compound & system & method & remark & mean static electronic polarizability volume α′ [Å3] \\
\hline
gaseous Hf(NMe2)(OH)3 & name: (dimethylamido)trihydroxohafnium & ωB97M-V without VV10//ωB97X-D3(BJ) & not checked against measurements & 13.0 \\